Crystal, Space group, Method, Result
orthorhombic Cu2SiSe3, Cmc21, r2SCAN, c-axis electron effective mass 0.11 m_0; electron effective mass me* along the a direction 0.20 m_0; electron effective mass along the b axis 0.23 m_0
orthorhombic NiV2(NH3)2O6, Pnma, r²SCAN+U, electron effective mass me* along the a direction 0.98 m_0; c-axis electron effective mass 9.1 m_0; electron effective mass along the b axis 12 m_0
Li2TaNbS4, P-6m2, r2SCAN, in-plane electron effective mass m*ab 0.70 m_0; c-axis electron effective mass 0.50 m_0
trigonal Mg2HgF6, P-31m, r2SCAN, in-plane electron effective mass m*ab 0.64 m_0; c-axis electron effective mass 0.60 m_0
monoclinic NaCrV2O7, C2, r²SCAN+U, conduction-band effective mass at 16° from the a axis 4.3 m_0; electron effective mass me* at 16° from the (001) normal 5.0 m_0; electron effective mass along the b axis 14 m_0
monoclinic C12H16Br2N4NiO4, P21/c, r²SCAN+rVV10, electron effective mass along the b axis 2.2 m_0; electron effective mass me* along the a direction 3.6 m_0
monoclinic Rb2CoPt2S4, C2/m, r²SCAN+rVV10, c-axis electron effective mass 1.2 m_0; electron effective mass along the b axis 24 m_0; electron effective mass perpendicular to the bc plane 30 m_0
orthorhombic Tl4I3F, Immm, r²SCAN+rVV10, electron effective mass along the b axis 0.21 m_0; electron effective mass me* along the a direction 0.29 m_0; c-axis electron effective mass 0.39 m_0
monoclinic NpO(AsO4), C2/c, r2SCAN, c-axis electron effective mass 2.1 m_0; electron effective mass perpendicular to the bc plane 7.8 m_0
KNaReCl6, P-31c, r²SCAN+rVV10, in-plane electron effective mass m*ab 13 m_0; c-axis electron effective mass 28 m_0
monoclinic K2TmSbTe4, P2/m, r²SCAN+rVV10, electron effective mass along the b axis 0.15 m_0; conduction-band effective mass at 3° from the a axis 0.29 m_0; electron effective mass me* at 3° from the (001) normal 0.65 m_0
RbCuPtCl6, P312, r²SCAN+rVV10, in-plane electron effective mass m*ab 6.7 m_0; c-axis electron effective mass 7.5 m_0
orthorhombic TlCrCl3, Pnma, r²SCAN+U+rVV10, c-axis electron effective mass 1.2 m_0; electron effective mass along the b axis 1.8 m_0; electron effective mass me* along the a direction 1.9 m_0
monoclinic Bi2ZnS4, C2/m, r2SCAN, electron effective mass along the b axis 0.22 m_0; c-axis electron effective mass 0.32 m_0; electron effective mass perpendicular to the bc plane 1.5 m_0
triclinic C15H10BF2NO, P-1, r²SCAN+rVV10, me* at 12° from [011] 2.0 m_0; me* at 14° from [110] 9.3 m_0
delafossite CuGaO2, R-3m, r2SCAN, in-plane electron effective mass m*ab 0.57 m_0; c-axis electron effective mass 0.40 m_0
Li4DySc3Se8, R-3m, r2SCAN, in-plane electron effective mass m*ab 0.59 m_0; c-axis electron effective mass 0.92 m_0
monoclinic LaTaN3, C2/m, r2SCAN, electron effective mass m* along a direction tilted 20° from the reciprocal axis a* 0.53 m_0; electron effective mass along the b axis 0.68 m_0; electron mass 20° off the c-axis 0.78 m_0
orthorhombic Sr2BiGaTe5, Cmc21, r²SCAN+rVV10, electron effective mass me* along the a direction 0.12 m_0; c-axis electron effective mass 0.22 m_0; electron effective mass along the b axis 0.44 m_0
monoclinic Cu(IO3)2·2H2O, P21/c, r²SCAN+rVV10, conduction-band effective mass at 7° from the a axis 12 m_0; electron effective mass along the b axis 40 m_0
triclinic C14H17BF2N4, P-1, r²SCAN+rVV10, effective electron mass along a direction 11° from [010] 3.8 m_0; conduction-band effective mass at 18° from the a axis 6.6 m_0; me* at 12° from [111] 18 m_0
tetragonal Tl2WCl6, I4/mmm, r²SCAN+U+rVV10, in-plane electron effective mass m*ab 1.1 m_0; c-axis electron effective mass 41 m_0
monoclinic FrLi3S2, C2/m, r2SCAN, me* at 20° from [10−1] 0.32 m_0; electron effective mass along the b axis 0.37 m_0; me* at 17° from [101] 0.38 m_0
orthorhombic CsAgThS3, Cmcm, r²SCAN+rVV10, electron effective mass me* along the a direction 0.74 m_0; electron effective mass along the b axis 2.0 m_0; c-axis electron effective mass 3.1 m_0
orthorhombic Ca2AgO2(AsO4), Cmc21, r2SCAN, c-axis electron effective mass 0.81 m_0; electron effective mass me* along the a direction 8.2 m_0
monoclinic zirconium phosphate sulfate (Zr2(PO4)2(SO4)), Cc, r2SCAN, electron mass 6° off the c-axis 5.8 m_0; electron effective mass m* along a direction tilted 6° from the reciprocal axis a* 9.1 m_0; electron effective mass along the b axis 11 m_0
orthorhombic KTl2PO4, Pmn21, r²SCAN+rVV10, electron effective mass me* along the a direction 0.28 m_0; electron effective mass along the b axis 0.82 m_0; c-axis electron effective mass 1.1 m_0
triclinic C19H13Cl2NO2S, P-1, r²SCAN+rVV10, conduction-band effective mass at 11° from the a axis 4.6 m_0; effective electron mass along a direction 16° from [010] 7.0 m_0
Na2AgCaF6, P1, r2SCAN, electron mass 12° off the c-axis 8.8 m_0; conduction-band effective mass at 12° from the a axis 12 m_0
monoclinic C10H13BrO2, P21, r²SCAN+rVV10, electron effective mass along the b axis 16 m_0; electron effective mass me* at 12° from the (001) normal 22 m_0
tetragonal SrCaSb, I4/mmm, r²SCAN+rVV10, in-plane electron effective mass m*ab 0.50 m_0; c-axis electron effective mass 0.90 m_0
orthorhombic K2TlVO4, Pmmn, r2SCAN, electron effective mass me* along the a direction 0.81 m_0; c-axis electron effective mass 1.3 m_0; electron effective mass along the b axis 6.4 m_0